First-principles data

## MgTaN2 (I4_1/amd, #141)
MS-B86bl results
near-Fermi-level density of states (DOS, window half-width ≈ 0.4 eV): 0.194 states/eV per atom

## Pd8SbP2 (C2/m)
DFT-r2SCAN results
formation energy: -0.49 eV/atom

## Hf2ZrS4Se2 (C2, #5)
PET-MAD-S 1.6+D3(BJ) (machine-learned potential) results
compression modulus: 34 GPa

## CuInSn(110) slab (F-43m, #216), 17.8 Å film
DFT-r2SCAN results
remark: doubtful
near-Fermi-level density of states (DOS, window half-width ≈ 0.2 eV): 0.300 states/eV per atom